Calculated properties

crystal, system, method, remark, result
amorphous SiO2 film surface with an areal OH density of 4.1/nm², "reaction O-H* + Ru(EtCp)2 → O-Ru(EtCp)* + EtCpH (Ru(EtCp)2 = bis(ethylcyclopentadienyl)ruthenium) at a full inhibitor layer of 1,2,4-triazole (bound by triazole + OH* → C2H2N3* + H2O; 3.4 per nm²), A = 1.45 nm², P = 10 Pa", transition-state theory on optB88-vdW//r²SCAN+rVV10, "not checked against measurements; from a constrained structure, not a true saddle; one patch of a glass that a learned potential made; the slab has a lower form; with estimated vibrations", log10 of the forward rate constant from the adsorbed state (s⁻¹) at 250 °C -45.9
amorphous Al2O3 with 7.2 OH per nm², "reaction WF6 → WF5* + F* at a full inhibitor layer of aniline (bound by aniline + OH* → C6H6N* + H2O; 4.5 per nm²), 1.11 nm² cell, gas at 10 Pa", transition-state theory on optB88-vdW//r²SCAN+rVV10, not checked against measurements; a higher saddle may lie on the way; one patch of a glass that a learned potential made; the slab has a lower form; with estimated vibrations, log10 of the forward rate constant from the adsorbed state (s⁻¹) at 400 °C -8.2
bare W(110) surface, "reaction HfCp(NMe2)3 → Hf(C5H5)(NMe2)2* + NMe2* (HfCp(NMe2)3 = (cyclopentadienyl)tris(dimethylamido)hafnium) at a full inhibitor layer of methanesulfonic acid (bound by MeSO3H → CH3SO3* + ½ H2; 6.1 per nm²), less one molecule per cell,, A = 1.48 nm², P = 10 Pa", transition-state theory on optB88-vdW//r²SCAN+rVV10, "not checked against measurements; a lower path may exist; from a constrained structure, not a true saddle; the inhibitors move aside, over an unknown barrier; with estimated vibrations", log10 of the forward rate constant from the adsorbed state (s⁻¹) at 250 °C -50.3
"AlN(0001), with NH2 on three in four of the top Al atoms and NH3 on the rest, carrying the product of N-H* + Mo(NtBu)2(NMe2)2 → N-Mo(NtBu)2(NMe2)* + HNMe2", "reaction Mo(NtBu)2(NMe2)* + H2 → MoH(NtBu)(NHtBu)(NMe2)*, A = 1.00 nm², P = 10 Pa", transition-state theory on HSE06-D3(BJ)//r²SCAN+rVV10, not checked against measurements; the polar slab has an unscreened field; the precursor's own reaction is doubtful; with estimated vibrations, log10 of the forward rate constant from the adsorbed state (s⁻¹) at 250 °C -8.7
amorphous Si3N4 with 4.3 NH2 and 4.3 NH per 100 Å² of surface, "reaction Mo(CO)6 → MoC6O6(NH2)* (in which the surface's Si-N bond parts, with what it took from the surface in brackets) at a full inhibitor layer of butylamine (bound by BuNH2 → C4H11N*; 1.7 per nm²), A = 1.16 nm², P = 10 Pa", transition-state theory on optB88-vdW//r²SCAN+rVV10, not checked against measurements; its edge-sharing tetrahedra may be unusually reactive; one patch of a glass that a learned potential made; the slab has a lower form; with estimated vibrations, log10 of the forward rate constant from the adsorbed state (s⁻¹) at 250 °C -1.6
"Ru(0001), with a quarter layer of O in hcp hollows (2×2)", "reaction Ru(dmbd)(CO)3 → C9H9O3Ru* + H* (by C-H scission, on the surface's metal atoms; Ru(dmbd)(CO)3 = tricarbonyl(2,3-dimethylbutadiene)ruthenium), 1.01 nm² cell, gas at 10 Pa", transition-state theory on rev-vdW-DF2//r²SCAN+rVV10, this method missed its lab check on sticking probabilities; with estimated vibrations, log10 of the forward rate constant from the adsorbed state (s⁻¹) at 250 °C -2.8
bare TiN(100), "reaction Ru(dmbd)(CO)3 → Ru(CO)3* + dmbd* (Ru(dmbd)(CO)3 = tricarbonyl(2,3-dimethylbutadiene)ruthenium) at a full inhibitor layer of butanal (bound by butanal → C4H7O* + ½ H2; 5.6 per nm²), 1.78 nm² cell, gas at 10 Pa", transition-state theory on rev-vdW-DF2//r²SCAN+rVV10, "not checked against measurements; from a constrained structure, not a true saddle; the inhibitors move aside, over an unknown barrier; with estimated vibrations", log10 of the forward rate constant from the adsorbed state (s⁻¹) at 250 °C -43.6
amorphous WO3 with 4.1 OH/nm² (model of the native oxide on W), "reaction O-[C5H13O2Si]* + Hf(NMe2)4 → O-Hf(NMe2)3* + [C5H13O2Si]NMe2 (Hf(NMe2)4 = tetrakis(dimethylamido)hafnium) at a full inhibitor layer of trimethoxy(propyl)silane (bound by Si(nPr)(OMe)3 + H* → SiC5H13O2* + CH4O; 2.0 per nm²), less one molecule per cell,, A = 1.46 nm², P = 10 Pa", transition-state theory on HSE06-D3(BJ)//r²SCAN+rVV10, "not checked against measurements; from a constrained structure, not a true saddle; one patch of a glass that a learned potential made; with estimated vibrations", log10 of the forward rate constant from the adsorbed state (s⁻¹) at 250 °C -7.6
bare Mo(110) surface, "reaction MoCl5 → MoCl4* + Cl* at a full inhibitor layer of 1,3-dimethylimidazol-2-ylidene (bound by IMe → C5H7N2* + ½ H2; 2.6 per nm²), less one molecule per cell,, A = 1.54 nm², P = 10 Pa", transition-state theory on rev-vdW-DF2//r²SCAN+rVV10, not checked against measurements; with estimated vibrations, log10 of the forward rate constant from the adsorbed state (s⁻¹) at 400 °C 12.6
Cu2O(100) with 5.6 bridging OH per nm² (a model of copper's native oxide), "reaction O-H* + MoCp2H2 → O-MoH(C5H5)2* + H2 (MoCp2H2 = bis(cyclopentadienyl)dihydridomolybdenum), 1.43 nm² cell, gas at 10 Pa", transition-state theory on HSE06-D3(BJ)//r²SCAN+rVV10, r2SCAN+rVV10 missed its lab check on sticking probabilities; a higher saddle may lie on the way; an unconfirmed saddle; with estimated vibrations, log10 of the forward rate constant from the adsorbed state (s⁻¹) at 250 °C -13.9
amorphous TiO2 film surface with an areal OH density of 4.1/nm², "reaction O-H* + MoO2Cl2 → O-MoO2Cl* + HCl at a full inhibitor layer of ethanol (bound by EtOH + OH* → C2H5O* + H2O; 4.1 per nm²), less one molecule per cell,, A = 1.46 nm², P = 10 Pa", transition-state theory on ωB97M-V//r²SCAN+rVV10, "not checked against measurements; from a constrained structure, not a true saddle; one patch of a glass that a learned potential made; the products lie above the transition state; with estimated vibrations", log10 of the forward rate constant from the adsorbed state (s⁻¹) at 400 °C 4.6
amorphous HfO2 with 6.7 OH per nm², "reaction O-H* + HfCp2Me2 → O-Hf(C5H5)2Me* + CH4 (HfCp2Me2 = bis(cyclopentadienyl)dimethylhafnium) at a full inhibitor layer of acetylacetone (enol) (bound by Hacac + OH* → C5H7O2* + H2O; 3.3 per nm²), less one molecule per cell,, 1.19 nm² cell, gas at 10 Pa", transition-state theory on rev-vdW-DF2//r²SCAN+rVV10, not checked against measurements; a higher saddle may lie on the way; a spectator ligand has slipped on or left its metal; an unconfirmed saddle; one patch of a glass that a learned potential made; with estimated vibrations, log10 of the forward rate constant from the adsorbed state (s⁻¹) at 250 °C -14.1